Simulation summary

According to PBEsol, TiPdSi2 (P21/m) has a min. Ti–1NN distance of 2.554 Å and a longest Ti bond length in the first coordination shell of 2.739 Å.
According to PBEsol, Ca₂Fe₂OS₂F₂ (I4/mmm, No. 139) (remark: doubtful) has a net magnetization of 0.69 Bohr magnetons per atom.